Calculations on ZrSiC2 (space group P3m1) with HSE06@PBE yield a theoretical widest gap in the density of states around E_F of 1.094 eV and a theoretical HOMO-LUMO energy gap ΔE_HL of 1.094 eV.
Calculations on CuGaI4 (space group I-4) with HSEsol yield a theoretical widest gap in the density of states around E_F of 2.864 eV and a theoretical HOMO-LUMO energy gap ΔE_HL of 2.864 eV.